Computed values

| Compound | System | Method | Remark | Result |
|---|---|---|---|---|
| freestanding ZnO thin film with (0001) orientation and 10 cation layers derived from the wurtzite structure (P63mc) | 2×2 cell, with 1 × (O²⁻ added on the positive face and O²⁻ taken off on the negative face) per 36 Å² cell | r2SCAN+rVV10 | not checked against measurements; the relaxation didn't fully converge | average Bader charge on the cations of cation plane 7, counting from the surface with positive polarization charge 1.27 e; average Bader charge on the cations of cation plane 8, counting from the surface with positive polarization charge 1.27 e; average Bader charge on the cations of cation plane 9, counting from the surface with positive polarization charge 1.27 e; average Bader charge on the cations of cation plane 10, counting from the surface with positive polarization charge 1.21 e |
| interstitial H near the interface of SiO2 on Ge(001) | 1.0 Å into the amorphous SiO2 from interface 2, bonded to 1 O at charge +1, bonded to 1 Ge at charge -1 | r2SCAN meta-GGA | one site in one model; one charge is only metastable; the H stays a proton, with its electrons on the stack's own atoms; the same calculation in HSE06 missed its lab check | defect level (+1/0) above EV of germanium 0.56 eV |
| the reaction SiH3I* → SiH2I* + H* on Sc/Si-terminated ScSi(010) (axes c < a < b) | - | RPBE//rev-vdW-DF2 | a pose with a barely broken bond is lower; the path may rise further; the barrier may be far too high, as the path may not begin at the reactant's lowest pose; it probably has a faster way to split; only an estimate, as no saddle converged | forward activation barrier from the adsorbed reactant 0.92 eV |
| freestanding (111)-oriented nonpolar Pbcn ZrO2 thin film with a thickness of 5 cation layers | indexed on a 5.0 × 5.6 × 5.2 Å cell, with 2 × (O replaced by NH) on each face per 48 Å² cell | PBEsol on r2SCAN+rVV10 geometries | not checked against measurements; the Pbcn crystal isn't quite a minimum; the bare film is only metastable; it may have no barrier to the lower form; only metastable | reaction energy relative to the bare film per O replaced by NH, with NH3 consumed and H2O released (negative if favorable) 1.135 eV |
| α-Al2O3 | Mo interstitial (Mo_i), charge +1, spin 1/2, about Ci symmetry, nucleus: O with 4 Al at 1.87 to 2.17 Å and 1 Mo at 2.12 Å, 2.12 Å from the atom with the most spin, mean of 2 alike | HSE06 hybrid DFT | - | ¹⁷O principal hyperfine coupling constant (smallest in magnitude) 3.81 MHz; intermediate-magnitude principal value of the ¹⁷O hyperfine tensor 4.93 MHz; ¹⁷O principal hyperfine coupling constant (largest in magnitude) -12.1 MHz; core correction A1c to the ¹⁷O Fermi-contact hyperfine coupling 3.19 MHz |
| an As dangling bond (backed by one Al, one Ga and one In) near the interface of Al2O3 on As-terminated In0.5Ga0.5As(001) | 1.1 Å into the In0.5Ga0.5As from interface 1, the upper As-terminated (001) face of In0.5Ga0.5As against Al2O3, total charge 0, reaction: As-H + H2O → As-OH + H2 | r2SCAN meta-GGA | one path at one site in one model; an end point may not be fully relaxed; may include a change elsewhere in the stack; the path dips below its end; not checked against measurements | energy of the final configuration relative to an isolated uncharged passivated centre and one H2O molecule in vacuum 1.22 eV |
| amorphous indium zinc oxide with an atomic In:Zn ratio of 1:2 | Zn atom (bonded to 4 O; 2.51 Å from the defect) at interstitial H (charge -1; as a hydroxyl; nearest metals Zn at 2.3 Å, In at 2.4 Å, Zn at 2.5 Å, Zn at 2.6 Å and In at 3.1 Å) | HSE06 on r2SCAN geometries | such values missed their lab check; a learned potential made the glass; it may ionize in a larger cell; metals trap two of the electrons, and in HSE06 such forms are almost never as stable as charge +1; includes a lasting rearrangement of the glass | ⁶⁷Zn C_Q 14.5 MHz |
| amorphous indium gallium oxide with an atomic In:Ga ratio of 1:1 | O atom (bonded to 3 In; 2.67 Å from the defect) at interstitial H (charge -1; as a hydroxyl; nearest metals Ga at 2.6 Å, In at 2.6 Å, In at 2.6 Å, Ga at 3.1 Å and In at 3.2 Å) | r2SCAN meta-GGA | such values missed their lab check; a learned potential made the glass; it may ionize in a larger cell; metals trap two of the electrons, and in HSE06 such forms are almost never as stable as charge +1; includes a lasting rearrangement of the glass | ¹⁷O C_Q 5.34 MHz; EFG asymmetry parameter η 0.86 |
| clean low-quartz SiO2(0001) terminated by siloxane bridges | band of the umbrella of CH3 bonded to Si (3 modes per cell) at the reacting site after the step SiMe3(NMe2) → SiMe3* + NMe2*, 1.4 nm² cell | DFT (PBEsol) | not checked against measurements; the product may have lower forms; rough, from few k-points | IR band intensity per simulation cell (sum over both field directions parallel to the surface) 100 km/mol |
| diamond cubic Si | B at a substitutional site next to N at a substitutional site (BSi–NSi), net spin 0 μB at charge 0 and 1 μB at charge -1 | HSE06 hybrid DFT | - | charge-state transition level (0/1−) referenced to the VBM 0.98 eV; charge-state transition level (0/1−) under the CBM 0.16 eV |
| amorphous indium zinc oxide with an atomic In:Zn ratio of 5:1 | In atom (bonded to 6 O; 2.62 Å from the defect) at an O vacancy holding two H (charge +2; as one H on metal and a hydroxyl; the missing O was bonded to 3 In; nearest metals In at 2.0 Å, In at 2.1 Å, In at 2.3 Å, Zn at 3.4 Å and In at 3.6 Å) | r2SCAN meta-GGA | such values missed their lab check, which had only other elements; a learned potential made the glass | ¹¹⁵In NMR quadrupolar coupling parameter C_Q -255 MHz; EFG asymmetry parameter η 0.87 |
| amorphous gallium zinc oxide with an atomic Ga:Zn ratio of 5:1 | O atom (bonded to 2 Ga and 1 Zn; 3.38 Å from the defect) at an O vacancy with one H 2.1 Å away (charge -1; as H on metal; the missing O was bonded to 3 Ga; the metals nearest to the vacant site are Ga at 1.5 Å, Ga at 1.7 Å, Ga at 2.5 Å, Ga at 3.5 Å and Zn at 3.5 Å) | HSE06 on r2SCAN geometries | such values missed their lab check; a learned potential made the glass; metals trap two of the electrons | ¹⁷O C_Q 5.61 MHz |